First-principles data

Q: What does r²SCAN+rVV10, calibrated give for cubic K2Sn2O3 (space group #199)?
A: The ¹¹⁹Sn Mössbauer isomer shift is 2.22 mm/s.

Q: What does r2SCAN give for cubic TlBa2TaO6 (space group #225)?
A: The magnetic moment is 0.00 μB per atom.

Task: estimate the r2SCAN result for tetragonal TlBa2Nb3O10 (space group #123).
Answer: calculated band gap 1.93 eV

Task: estimate the r²SCAN+rVV10 result for hexagonal CoHf2Te2 (space group #194).
Answer: V/N 24.3 Å³ per atom

Task: estimate the at 0 K, r²SCAN result for orthorhombic K2Se3 (space group #36).
Answer: largest component of the clamped Pockels tensor 39.02 pm/V, clamped (n³r)_max 609.7 pm/V and maximum clamped n³r/ε (ε along the applied field) 64.10 pm/V

Task: estimate the r2SCAN result for Zr2SnB2 (space group Cmmm).
Answer: magnetic moment 0.00 μB per atom

Q: What does r2SCAN give for rhombohedral Ac2GaRhO6 (space group #148)?
A: The magnetic moment is 0.00 μB per atom.

Q: What does r²SCAN, averaged at 300 K give for rhombohedral ordered Ba0.5Sr0.5O (space group #166)?
A: The mean hole effective mass m_h* is 1.94 m₀.

Task: estimate the PBEsol result for orthorhombic Sr4NiPd (space group #26) (wavelength: 633, thickness: 10).
Answer: b* (yellowness/blueness) 6, C*_ab 6, integrated solar absorptance A_sol of an optically flat surface 43 %, T_vis (daylight, 10 nm thick film) 44 %, hyperbolic bandwidth 0.00 eV and ΔR between polarizations at 633 nm 8 points

Q: What does linear response in PBEsol give for C15b ZrCu5?
A: The λ_ep is 0.47.

Q: What does G0W0 from r²SCAN (with r²SCAN's spin-orbit coupling added) give for rhombohedral LiPbF3 (space group #161)?
A: The calculated offset of the smallest direct gap above the band gap in G0W0 with SOC is 0.00 eV.

Q: What does r2SCAN give for trigonal BaAg2S2 (space group #164)?
A: The mass per unit volume is 5.75 g/cm^3, the ΔE vs. competing phases is 19 meV atom⁻¹ and the crystal binding energy relative to isolated atoms is 3.79 eV per atom.

Q: What does DD-r²SCANH with spin-orbit coupling give for rhombohedral KLaTe2 (space group #166)?
A: The calculated band gap is 2.45 eV.

Task: estimate the r²SCAN+rVV10 result for rhombohedral Cs3(PF6)2I (space group #167).
Answer: V/N 20.7 Å³ per atom

Q: What does r2SCAN give for cubic Th3Ni3Sb4 (space group #220)?
A: The V/N is 22.2 Å³ per atom.

Q: What does r²SCAN+D4 give for monoclinic MoO3 (space group #14)?
A: The calculated band gap is 2.22 eV.
Measurements on MoO3 (Pnma) find a band gap of 2.9 eV (crystalline).